Simulation summary

formula  functional  length of the newly formed Si–I bond in the first product [angstrom]  MBO(Si–I) for the new bond in the first product  q_Si (Hirshfeld, product 1) [e]  interatomic distance R(H-F) of the newly created bond in the second product [angstrom]  Mayer bond order of the new H-F bond in the second product
reaction of SiFI3 with HI to form SiI4 and HF in the gas phase  ωB97X-D3(BJ)  2.40  1.23  0.15  0.93  0.97